First-principles data

We ran TASK on V_O defect in the interface region of a-ZrO2 on a-SiO2 (5.6 Å from interface 1 in a-ZrO2, coordinated by 3 Zr) (remark: one site in one model; shallow levels aren't counted; a lower structure may be missing) and found that its stable charge with the Fermi level at the VBM of amorphous ZrO2 is 2 e and its stable charge with the Fermi level at the CBM of amorphous ZrO2 is 0.00 e.